{"compound": "Sn3Cd2O8", "space_group": "C2/m", "system": "at p = 4.5 GPa", "method": "r²SCAN0", "atomic volume [Å^3/atom]": 13}
{"compound": "Nb2Pd3O8", "space_group": "P-1", "method": "GGA-PBEsol", "effective mass of electrons [mₑ]": 1.36}
{"compound": "CsRbHOCl", "space_group": "P1", "system": "-0.75% biaxial strain in the (001) plane", "method": "HISS", "atomic volume [Å^3/atom]": 28}
{"compound": "Ge5C3", "space_group": "R3m", "method": "mBEEF", "D(E) averaged from about 0.2 eV below to about 0.2 eV above E_F [states/eV per atom]": 0.174}
{"compound": "Al2AgCuC2O2Cl8", "space_group": "P1", "method": "rVV10", "remark": "doubtful", "effective mass of electrons [mₑ]": 4.03}
{"compound": "beta-aluminum titanate", "space_group": "Cmcm", "system": "+2% [001] uniaxial strain, lateral dimensions fixed", "method": "r²SCAN", "remark": "without LO-TO splitting", "highest Γ-point phonon frequency [cm^-1]": 880}
{"compound": "Ag3PoF", "space_group": "Pm-3m", "method": "LAK", "D(E) averaged from about 0.4 eV below to about 0.4 eV above E_F [states/eV per atom]": 0.128}
{"compound": "Li3Cl2At", "space_group": "Imm2", "method": "r²SCAN", "frequency of the lowest Γ-point optical mode (negative values denote imaginary frequencies) [cm^-1]": 60.22, "average electronic part of the relative permittivity": 2.904, "direction-averaged n(0)": 1.704}
{"compound": "ZrSi4C5", "space_group": "I-4", "method": "HSE", "elastic constant C33 [GPa]": 330.9, "elastic constant C44 [GPa]": 141.0, "Poisson's ratio (Hill)": 0.273, "longitudinal wave velocity of the polycrystalline aggregate [km/s]": 9.612, "polycrystalline transverse sound velocity [km/s]": 5.371, "elastic Debye temperature θ_D [K]": 792.5}
{"compound": "wurtz-kesterite copper zinc silicon sulfide", "system": "+1.5% biaxial strain parallel to (001)", "method": "r²SCAN", "frequency of the lowest Γ-point optical mode (negative values denote imaginary frequencies) [cm^-1]": 71.21, "average electronic part of the relative permittivity": 6.742, "direction-averaged n(0)": 2.596}
{"compound": "Al2In5Sb3As4", "space_group": "R3m", "method": "r²SCAN0", "calculated energy gap [eV]": 0.8}
{"compound": "Al4CuIr", "space_group": "R-3m", "method": "HSE", "elastic constant C33 [GPa]": 193.3, "elastic constant C44 [GPa]": 35.78, "Poisson's ratio (Hill)": 0.325, "longitudinal wave velocity of the polycrystalline aggregate [km/s]": 5.270, "polycrystalline transverse sound velocity [km/s]": 2.686, "elastic Debye temperature θ_D [K]": 352.1}
{"compound": "TiSn2S3Se3", "space_group": "P3m1", "method": "rVV10", "remark": "doubtful: the gap is so narrow that the bands may be inverted", "hole effective mass (harmonic mean over directions) [mₑ]": 0.218}
{"compound": "Ge3O4", "space_group": "P2_1/c", "method": "r²SCAN+rVV10", "calculated E_g (direct) [eV]": 2.934}
{"compound": "ordered Ge0.5SiSn0.5C", "space_group": "I-4m2", "method": "PET-OMat-S (machine-learned potential)", "elastic constant C44 [GPa]": 96.75, "Poisson's ratio (Hill)": 0.237, "Vickers hardness (empirical model) [GPa]": 10.84, "longitudinal wave velocity of the polycrystalline aggregate [km/s]": 6.593, "polycrystalline transverse sound velocity [km/s]": 3.870, "elastic Debye temperature θ_D [K]": 510.3}
{"compound": "GaTiSc2", "space_group": "P4/mmm", "method": "GGA-PBEsol", "elastic Debye temperature θ_D [K]": 407.2}